Calculated properties

compound & space group & functional & result \\
\hline
TiCu6Be6 & Immm & r²SCAN & field gradient Vzz (Ti) -1.70 ×10²¹ V/m²; field gradient's asymmetry (Ti) 0.03; quadrupole coupling size (Ti) 10.2 MHz; highest NQR line (Ti) 2.18 MHz \\
Ca$_2$ZnP$_2$ & Cmc2$_1$ & r²SCAN & field gradient Vzz (Zn) -3.15 ×10²¹ V/m²; field gradient's asymmetry (Zn) 0.94; quadrupole coupling size (Zn) 9.31 MHz; highest NQR line (Zn) 2.49 MHz \\
CdTcF$_6$ & R$\bar{3}$ & r²SCAN & field gradient Vzz (Cd) -1.65 ×10²¹ V/m²; field gradient's asymmetry (Cd) 0.00; field gradient Vzz (Tc) -0.95 ×10²¹ V/m²; field gradient's asymmetry (Tc) 0.00; quadrupole coupling size (Tc) 2.97 MHz; highest NQR line (Tc) 0.495 MHz \\
Tl$_4$SrCl$_6$ & R$\bar{3}$c & r2SCAN+rVV10 & field gradient Vzz (Sr) -0.087 ×10²¹ V/m²; field gradient's asymmetry (Sr) 0.00; quadrupole coupling size (Sr) 0.642 MHz; highest NQR line (Sr) 0.107 MHz; field gradient Vzz (Cl) 1.43 ×10²¹ V/m²; field gradient's asymmetry (Cl) 0.59 \\
Mg$_2$RhB$_6$ & Pbam & r²SCAN & field gradient Vzz (Rh) 3.54 ×10²¹ V/m²; field gradient's asymmetry (Rh) 0.63 \\
SnTaTe$_2$ & P$\bar{6}$m2 & r2SCAN+rVV10 & field gradient Vzz (Te) 4.07 ×10²¹ V/m²; field gradient's asymmetry (Te) 0.00 \\
D023 MgAg3 & I4/mmm & r²SCAN & field gradient Vzz (Mg) 0.16 ×10²¹ V/m²; field gradient's asymmetry (Mg) 0.00; quadrupole coupling size (Mg) 0.768 MHz; highest NQR line (Mg) 0.230 MHz \\
LiAc2WO6 & P21/c & r2SCAN+U & field gradient Vzz (W) -26.5 ×10²¹ V/m²; field gradient's asymmetry (W) 0.05 \\
MgZrRuRh & P4mm & r²SCAN & field gradient Vzz (Mg) -0.06 ×10²¹ V/m²; field gradient's asymmetry (Mg) 0.00; quadrupole coupling size (Mg) 0.272 MHz; highest NQR line (Mg) 0.082 MHz; field gradient Vzz (Zr) 0.82 ×10²¹ V/m²; field gradient's asymmetry (Zr) 0.00 \\
Hf$_3$Co$_5$B$_2$ & P4/mbm & r²SCAN & field gradient Vzz (B) -0.28 ×10²¹ V/m²; field gradient's asymmetry (B) 0.37; quadrupole coupling size (B) 0.270 MHz; highest NQR line (B) 0.138 MHz \\
Ba(O2)2 & C2 & r²SCAN & field gradient Vzz (Ba) -10.1 ×10²¹ V/m²; field gradient's asymmetry (Ba) 0.46; quadrupole coupling size (Ba) 57.5 MHz; highest NQR line (Ba) 29.8 MHz \\
Ta$_6$MnAl & Pm$\bar{3}$ & r²SCAN & field gradient Vzz (Ta) 21.1 ×10²¹ V/m²; field gradient's asymmetry (Ta) 0.67; quadrupole coupling size (Ta) 1618 MHz; highest NQR line (Ta) 330 MHz; field gradient Vzz (Mn) 0.00 ×10²¹ V/m²; field gradient Vzz (Al) 0.00 ×10²¹ V/m² \\
Tl3IClF & P21/m & r2SCAN+rVV10 & field gradient Vzz (I) -5.22 ×10²¹ V/m²; field gradient's asymmetry (I) 0.90; quadrupole coupling size (I) 86.9 MHz; highest NQR line (I) 23.3 MHz; field gradient Vzz (Cl) -1.23 ×10²¹ V/m²; field gradient's asymmetry (Cl) 0.58 \\
TlNiCl$_3$ & P6$_3$/mmc & r2SCAN+U & field gradient Vzz (Tl) 5.37 ×10²¹ V/m²; field gradient's asymmetry (Tl) 0.00; field gradient Vzz (Ni) 0.199 ×10²¹ V/m²; field gradient's asymmetry (Ni) 0.10; quadrupole coupling size (Ni) 0.779 MHz; highest NQR line (Ni) 0.390 MHz \\
C$_4$H$_{12}$Cu$_3$Mo$_2$N$_2$O$_{10}$ & P$\bar{1}$ & r2SCAN+U+rVV10 & field gradient Vzz (N) -5.40 ×10²¹ V/m²; field gradient's asymmetry (N) 0.36; quadrupole coupling size (N) 2.67 MHz; highest NQR line (N) 2.24 MHz; field gradient Vzz (Mo) 7.12 ×10²¹ V/m²; field gradient's asymmetry (Mo) 0.30 \\
ScTiGa2 & P4/mmm & r²SCAN & field gradient Vzz (Sc) 0.31 ×10²¹ V/m²; field gradient's asymmetry (Sc) 0.00; quadrupole coupling size (Sc) 1.63 MHz; highest NQR line (Sc) 0.350 MHz; field gradient Vzz (Ti) -0.34 ×10²¹ V/m²; field gradient's asymmetry (Ti) 0.00 \\
CaPb$_3$I$_2$Br$_6$ & C2/m & r2SCAN+rVV10 & field gradient Vzz (Ca) -0.88 ×10²¹ V/m²; field gradient's asymmetry (Ca) 0.56; quadrupole coupling size (Ca) 0.868 MHz; highest NQR line (Ca) 0.180 MHz; field gradient Vzz (I) 25.0 ×10²¹ V/m²; field gradient's asymmetry (I) 0.87 \\
Ba$_4$AgGa$_5$Se$_{12}$ & P$\bar{4}$ & r2SCAN+rVV10 & field gradient Vzz (Ag) 5.22 ×10²¹ V/m²; field gradient's asymmetry (Ag) 0.35 \\
KAuS & Cmcm & r2SCAN+rVV10 & field gradient Vzz (K) -2.45 ×10²¹ V/m²; field gradient's asymmetry (K) 0.93; quadrupole coupling size (K) 3.57 MHz; highest NQR line (K) 2.03 MHz; field gradient Vzz (S) -12.1 ×10²¹ V/m²; field gradient's asymmetry (S) 0.15 \\
Cs$_2$Rb$_2$ZnP$_2$ & R$\bar{3}$m & r2SCAN+rVV10 & field gradient Vzz (P) 1.64 ×10²¹ V/m²; field gradient's asymmetry (P) 0.00 \\
SnN$_2$S$_2$ & C2/m & r2SCAN+rVV10 & field gradient Vzz (Sn) 0.85 ×10²¹ V/m²; field gradient's asymmetry (Sn) 0.05; field gradient Vzz (N) -11.5 ×10²¹ V/m²; field gradient's asymmetry (N) 0.01; quadrupole coupling size (N) 5.66 MHz; highest NQR line (N) 4.25 MHz \\
Y$_2$Pd$_4$GeSi$_3$ & P$\bar{4}$m2 & r²SCAN & field gradient Vzz (Y) 2.74 ×10²¹ V/m²; field gradient's asymmetry (Y) 0.20; field gradient Vzz (Ge) -8.76 ×10²¹ V/m²; field gradient's asymmetry (Ge) 0.00; quadrupole coupling size (Ge) 41.5 MHz; highest NQR line (Ge) 6.92 MHz \\
Pd$_2$AgAu$_3$ & P4/mmm & r²SCAN & field gradient Vzz (Pd) -0.65 ×10²¹ V/m²; field gradient's asymmetry (Pd) 0.00; quadrupole coupling size (Pd) 10.3 MHz; highest NQR line (Pd) 3.10 MHz; field gradient Vzz (Ag) -2.52 ×10²¹ V/m²; field gradient's asymmetry (Ag) 0.00 \\
MoRh6Ir2 & C2/m & r²SCAN & field gradient Vzz (Mo) 2.12 ×10²¹ V/m²; field gradient's asymmetry (Mo) 0.26; quadrupole coupling size (Mo) 1.13 MHz; highest NQR line (Mo) 0.333 MHz \\
Zr$_3$NiP$_2$ & Pnma & r²SCAN & field gradient Vzz (Ni) -2.05 ×10²¹ V/m²; field gradient's asymmetry (Ni) 0.65; quadrupole coupling size (Ni) 8.02 MHz; highest NQR line (Ni) 4.28 MHz \\
Pd$_3$Tl$_2$Se$_2$ & R$\bar{3}$m & r²SCAN & field gradient Vzz (Se) -0.97 ×10²¹ V/m²; field gradient's asymmetry (Se) 0.00 \\
monoclinic Be$_2$F$_7$Li$_2$Rb & P2$_1$/c & r²SCAN & field gradient Vzz (Rb) -2.79 ×10²¹ V/m²; field gradient's asymmetry (Rb) 0.98; quadrupole coupling size (Rb) 9.02 MHz; highest NQR line (Rb) 5.18 MHz \\
CsLi$_3$Cl$_4$ & Cmcm & r²SCAN & field gradient Vzz (Cs) 5.91 ×10²¹ V/m²; field gradient's asymmetry (Cs) 0.04; quadrupole coupling size (Cs) 0.490 MHz; highest NQR line (Cs) 0.105 MHz \\
C$_{10}$H$_{17}$BN$_4$O$_5$ & P2$_1$ & r2SCAN+rVV10 & field gradient Vzz (B) 1.60 ×10²¹ V/m²; field gradient's asymmetry (B) 0.92; quadrupole coupling size (B) 1.57 MHz; highest NQR line (B) 0.890 MHz \\
manganese(III) phosphate & P$\bar{1}$ & r2SCAN+U & field gradient Vzz (Mn) -4.76 ×10²¹ V/m²; field gradient's asymmetry (Mn) 0.73; quadrupole coupling size (Mn) 38.0 MHz; highest NQR line (Mn) 10.5 MHz; field gradient Vzz (P) 2.92 ×10²¹ V/m²; field gradient's asymmetry (P) 0.69 \\
Ti$_3$WC$_4$ & I4/mmm & r²SCAN & field gradient Vzz (W) -2.00 ×10²¹ V/m²; field gradient's asymmetry (W) 0.00 \\
ScZrPdZn & P4mm & r²SCAN & field gradient Vzz (Sc) -0.64 ×10²¹ V/m²; field gradient's asymmetry (Sc) 0.00; quadrupole coupling size (Sc) 3.42 MHz; highest NQR line (Sc) 0.734 MHz; field gradient Vzz (Zr) 1.97 ×10²¹ V/m²; field gradient's asymmetry (Zr) 0.00 \\